DFT results

- ScF3(100) at its sixfold site, reaction ScI2* + F* + HI(g) → ScI3* + HF(g) at a top Sc atom (originally bonded to 6 F), 1.62 nm² cell: ωB97M-V//r2SCAN+rVV10 (remark: not checked against measurements; a state may be metastable) ligand-uptake reaction energy 0.91 eV
- ZnF2(110), reaction Zn(NMe3)* + NMe3(g) → Zn(NMe3)2* at a top Zn atom (originally bonded to 5 F), 1.65 nm² cell: RPBE//r2SCAN+rVV10 (remark: not checked against measurements; a state may be metastable) ligand-uptake reaction energy 0.45 eV
- β-phase ZrF4(100) with a single added ZrF4 unit, reaction Zr(PEt3)* + PEt3(g) → Zr(PEt3)2* at the added Zr atom (originally bonded to 6 F), 1.54 nm² surface cell: HSE06-D3(BJ)//r2SCAN+rVV10 (remark: not checked against measurements; a state may be metastable; crowded by its periodic images) ligand-uptake reaction energy -1.37 eV
- CaF2(111), reaction Ca(C2H5)* + F* + Zn(C2H5)2(g) → Ca(C2H5)2* + ZnF(C2H5)(g) at a top Ca atom (originally bonded to 7 F), 1.52 nm² cell: HSE06-D3(BJ)//r2SCAN+rVV10 (remark: not checked against measurements) ligand-uptake reaction energy 1.97 eV